{"formula": "SrSn2As2(0001)/AlSb(111)B", "xc": "r2SCAN+rVV10", "remark": "this method failed a lab check: work of separation", "work of separation (WoS) [J/m2]": 0.85}
{"formula": "Fm-3m SrCl2(110) on Fddd SrN6(011)", "xc": "r2SCAN+rVV10", "work of separation (WoS) [J/m2]": 0.37, "shortest interatomic distance across the interface [Å]": 2.59, "interfacial dipole shift [eV]": -0.82}
{"formula": "In(101)/Hf(0001)", "xc": "r2SCAN+rVV10", "work of separation (WoS) [J/m2]": 2.74, "shortest interatomic distance across the interface [Å]": 3.08, "contact potential difference V_CPD [eV]": -0.67}
{"formula": "LaYO3(100)/LiAlSi(110)", "xc": "r2SCAN+rVV10", "work of separation (WoS) [J/m2]": 1.74, "shortest interatomic distance across the interface [Å]": 1.85, "interfacial dipole shift [eV]": -1.23}
{"formula": "TiAl3(112)/Sr2NI(10-14)", "xc": "r2SCAN+rVV10", "remark": "this method failed a lab check: work of separation", "work of separation (WoS) [J/m2]": 0.88}
{"formula": "GaP(110)/RbNdSe2(10-14)", "xc": "r2SCAN+rVV10", "work of separation (WoS) [J/m2]": 0.36, "shortest interatomic distance across the interface [Å]": 2.56, "interfacial dipole shift [eV]": 1.07}
{"formula": "Cr2AlC(0001)/Ta2Se(001)", "xc": "r2SCAN+rVV10", "work of separation (WoS) [J/m2]": 2.03, "shortest interatomic distance across the interface [Å]": 2.38, "contact potential difference V_CPD [eV]": 1.02}
{"formula": "PdAs2(100)/Cu2WS4(001)", "xc": "r2SCAN+rVV10", "remark": "this method failed a lab check: work of separation", "work of separation (WoS) [J/m2]": 0.32}